PBE0-D3(BJ) predicts that the gas-phase reaction Y(OtBu)3 → Y(OtBu)2 + OtBu (remark: not checked against measurements) has a BDE at 298 K of 441.5 kJ mol⁻¹ and a reaction entropy at a temperature of 298 K and a pressure of 1 bar of 164 J/(mol K).
HSE predicts that an adatom of C on free-standing monolayer 2H-MoS2 (remark: the same atoms are lower as another defect; such sites, shapes and spins missed their lab check) has a nearest-neighbour C–S distance in charge state -1 of 1.78 Å and an atomic charge of C by Bader partitioning, total charge -1 of -0.60 e.
transition-state theory on ωB97M-V//r²SCAN+rVV10 gives HfCl4 adsorbed on a full inhibitor layer of bis(dimethylamino)dimethylsilane (bound by SiMe2(NMe2)2 + H* → SiC4H12N* + C2H7N; 1.7 per nm²) on amorphous HfO₂ surface with an OH density of 6.7 nm⁻² (1.19 nm² cell) (remark: not checked against measurements; one patch of a glass that a learned potential made; with estimated vibrations) an Arrhenius activation energy for molecular desorption (250 °C) of 2.53 eV, a log10 of the molecular desorption rate constant in s⁻¹ at 150 °C of -11.6, a log10 of the molecular desorption rate constant in s⁻¹ at 250 °C of -5.8 and a log10 of the molecular desorption rate constant in s⁻¹ at 350 °C of -1.9.
r²SCAN+rVV10//rev-vdW-DF2 gives SiH₂F(ads) on PtSi(011) (b < a < c setting) with outermost Si layer (remark: the same calculation in rev-vdW-DF2 missed its lab check) a formation energy (gas-phase references: HF, SiH₄, H₂) of -2.17 eV.
r²SCAN+rVV10 on rescaled PBEsol geometries predicts that the (3 2 1̄) face of MoSi₂ (C11b structure, unreconstructed, vicinal to (110), second lowest-energy edge termination in PBEsol at midway chemical potentials, whose least coordinated atom is Si with 5 neighbours, with 1 more Si atom per period than the crystal and its terraces would have) (remark: not checked against measurements) has a surface energy per unit area (chemical potentials midway between the pure elements' limits) of 2.8 J/m2.
r²SCAN+rVV10 predicts that ZrO₂:Ta,N (antipolar Pbca, Ta = 12.5% of cations, N = 6.25% of anions) (stress-free, one quasi-random Zr28Ta4O60N4 cell) has a mean net Bader charge of Ta of 2.94 e, a mean net Bader charge of Zr of 2.68 e, a mean net Bader charge of N of -1.62 e and a mean net Bader charge of O of -1.34 e.
GGA-PBEsol gives Li2Ta3N5 [C2/m] (r2SCAN structure, axes b < c < a) a ratio λ/⟨σ⟩ of mean free path to direction-averaged conductivity (constant λ) of 21.8 ×10⁻¹⁶ Ω m².
scalar-relativistic PBE0 predicts that an isolated pair of neutral He and Rb atoms (lowest electronic state found, classical scattering by the repulsive part of the potential, by centre-of-mass energy) (remark: not checked against measurements) has a MTCS at 100 eV of 1.69 Å², a MTCS at 300 eV of 0.792 Å², a MTCS at 1000 eV of 0.288 Å² and a MTCS at 3000 eV of 0.0998 Å².
HSE06-D3(BJ)//r²SCAN+rVV10 gives the reaction Hf(NMe2)4 → Hf(NMe2)3* + NMe2* (dissociative adsorption) on uncovered InP(110) surface (1.47 nm² cell) (remark: not checked against measurements) an E_ads of the unreacted molecule (negative = bound) of -2.29 eV, a product energy referenced to the separated reactants of -1.38 eV and a best-site reaction energy, separated reactants to product (best of the sites found) of -1.80 eV.
DD-PBE0 on HSE06 geometries predicts that silicon-site aluminum neighboring the hydrogen interstitial (Al_Si–Hᵢ) in low quartz (SiO₂) (charge -1, spin 1/2, about C1 symmetry, nucleus: O with 2 Si at 1.60 to 1.61 Å, 2.34 Å from the atom with the most spin) (remark: this charge is never the stable one) has a ¹⁷O isotropic hyperfine coupling constant of -30.3 MHz, an axial component of the ¹⁷O hyperfine tensor, (A∥ − A_iso)/2 of -4.07 MHz, an oxygen-17 quadrupole coupling constant (QCC) of -5.71 MHz and a net unpaired spin inside the atomic Voronoi polyhedron of 0.023 electrons.
RPBE//rev-vdW-DF2 predicts that CH₂CC* → CHCC* + H* on Mo(110) has an activation energy from the adsorbed reactant of 0.74 eV.
B2GP-PLYP-D3(BJ)//ωB97X-D3(BJ) predicts that the gas-phase dissociative electron attachment e⁻ + CH2=CF → C2HF + H⁻ (parent molecule: 1-fluorovinyl radical) (remark: not checked against measurements) has a thermochemical reaction threshold ΔE(0 K) of 1.60 eV.
rev-vdW-DF2//r²SCAN+rVV10 gives the reaction HfCp(NMe2)3 → Hf(C5H5)(NMe2)2* + NMe2* (HfCp(NMe2)3 = (cyclopentadienyl)tris(dimethylamido)hafnium) at a full inhibitor layer of pyridine (bound by pyridine → C5H4N* + ½ H2; 4.7 per nm²) on pristine W(110) (1.48 nm² cell) (remark: not checked against measurements; from a constrained structure, not a true saddle) a ΔE‡ relative to the separated reactants of 5.07 eV, a ΔE‡ (from the adsorbed state) of 5.67 eV and a shift of the transition-state energy by the inhibitor, inhibited less uninhibited surface, each at its best site of 7.45 eV.
r²SCAN+rVV10 predicts that one K atom on free-standing monolayer 1H-WSe2 with one Se vacancy in the upper face (where it lands from above) has a Bader partial charge of potassium of 0.86 e, a Hirshfeld spin population of K, N↑ − N↓ of 0.01 μB, a total spin moment M_tot of 1 μB, a closest K–Se distance of 3.48 Å and a closest K–W distance of 3.71 Å.
r²SCAN-D4/SMD//B3LYP-D4 with 12 explicit outer waters gives the conversion of aqueous [Ni(HO₂)(H₂O)₅]⁺ and HO₂⁻ into dissolved [Ni(HO₂)₂(H₂O)₄] plus H₂O (ligand, in any protonation state: peroxide) (remark: the same calculation in ωB97M-V/SMD missed its lab check; the method's mean absolute error on like measurements is 1.9 log units) a log10 of the association constant at 25 °C of 2.5.
r²SCAN predicts that a Si₂Ge≡Si• centre near the HfO₂/SiO₂/Si₀.₅Ge₀.₅(001) interface, Si₀.₅Ge₀.₅ pseudomorphically strained to Si (0.6 Å into the Si0.5Ge0.5 from interface 4, the lower (001) face of Si0.5Ge0.5 against SiO2) (remark: one site in one model; shallow levels aren't counted) has an equilibrium trap charge state with the Fermi level at E_v of Si₀.₅Ge₀.₅ of 0.00 e and a most stable defect charge when the Fermi energy is at the bottom of the Si₀.₅Ge₀.₅ conduction band of -1 e.
HSE gives gallium-site potassium (KGa) in beta-Ga₂O₃ (in its lowest form at each charge) (remark: not checked against measurements) a shift of the defect formation energy on -1.5% hydrostatic volume change, q = -2, Fermi level pinned at the valence band maximum of 308 meV, a shift of the defect formation energy on +1.5% hydrostatic volume change, q = -2, Fermi level pinned at the valence band maximum of -310 meV, a formation enthalpy change of the defect in charge state -2 with -2% equibiaxial strain in the (001) plane, Fermi energy at the valence-band edge of 612 meV, a formation enthalpy change of the defect in charge state -2 with +2% equibiaxial strain in the (001) plane, Fermi energy at the valence-band edge of -884 meV, a ΔE_f (q = -2, E_F = E_VBM) at -1% strain under uniaxial stress along [100] of 60 meV and a ΔE_f (q = -2, E_F = E_VBM) at +1% strain under uniaxial stress along [100] of -70 meV.
LAK on r²SCAN geometries predicts that a Zn atom (bonded to 5 O; to 4 O without the defect; 3.15 Å from the defect) at an O vacancy holding two H (charge 0; as two H on metals; the missing O was bonded to 2 In and 2 Zn; nearest metals Zn at 2.1 Å, Zn at 2.2 Å, In at 2.2 Å, In at 2.5 Å and Zn at 3.5 Å) in amorphous oxide with a metal composition of In:Ga:Zn = 1:1:2 (remark: such values missed their lab check; a learned potential made the glass) has a ⁶⁷Zn quadrupole coupling constant (C_Q) of 27.2 MHz.
r²SCAN predicts that an O atom (bonded to 1 In and 2 Zn; 2.84 Å from the defect) at an O vacancy holding one H (charge +1; as H on metal; the missing O was bonded to 1 Ga and 2 Zn; nearest metals Ga at 1.8 Å, Zn at 2.1 Å, Zn at 2.8 Å, In at 3.1 Å and Ga at 3.7 Å) in underdense amorphous InGaZnO₄ of density 4.75 g/cm³ (remark: not checked against measurements; a learned potential made the glass; without the cell's charged background, about 0.2 eV higher per unit of positive charge; with the core hole its sign may differ) has an initial-state O 1s binding energy relative to the average for oxygen in the defect-free film of -0.15 eV and a change in the atom's initial-state O 1s binding energy on introducing the defect of 0.39 eV.
rev-vdW-DF2 gives an ordered monolayer of the phosphonic acid C8H19O3P (R-PO(OH)2 → RPO3H* + ½ H2, R = octyl) on clean iridium (111) surface (3.93 molecules per nm², 1 per cell) a number of gauche defects in the chains of 0 per cell, an average number of bonds anchoring the adsorbate to the surface of 2 per molecule and a bond length ⟨r(O_mol–Ir_surf)⟩ of 2.16 Å.
a collision-limit estimate on PBE0-D3(BJ) predicts that the gas-phase reaction ZnMe2 → ZnMe + Me (remark: not checked against measurements) has a log10 of the upper limit to the high-pressure-limit rate constant (s⁻¹) at 200 °C of -15.2, a log10 of the upper limit to the high-pressure-limit rate constant (s⁻¹) at 300 °C of -9.4 and a log10 of the upper limit to the high-pressure-limit rate constant (s⁻¹) at 400 °C of -5.4.
RPBE on r²SCAN geometries gives vacancy-assisted tantalum migration in Al₃Sc [Pm3̄m] (on Al's site, paired with a vacancy of Al) (remark: not checked against measurements; sensitive to the numerical settings; activation energies built on it missed their lab check) a 3D migration barrier of 1.46 eV and an energy of the highest solute–vacancy exchange transition state above the lowest-energy solute–vacancy pair of 1.46 eV.
LDA on r²SCAN+rVV10 geometries predicts that a shorted capacitor of polar (Pca21) Hf0.5Zr0.5O2 (111) between Pt(111) electrodes (6 cation planes thick, ordered alloy, fcc Pt strained to fit the film, abrupt single-domain model, polarization counted from cubic fluorite) (remark: the same calculation in HSE06 missed its lab check; an electrode reconstructed) has an E_C − E_F at the interface that the polarisation points away from of 2.04 eV, an electron Schottky barrier height with polarization pointing toward the interface of 2.05 eV, a hole SBH at the interface on the tail side of the polarization vector of 1.92 eV and a hole Schottky barrier height with polarization pointing toward the interface of 1.92 eV.
B3LYP-D4/C-PCM predicts that the first transition state in the aqueous cleavage of the In-P bond of In(OH)2(H2O)-PH2 (a cluster model of InP) by water (2 further explicit waters, in pure water, hydrolysis; at this point: H transfer) has an In–P distance to the leaving group of 2.539 Å and an unsigned wavenumber of the imaginary mode of 1159 1/cm.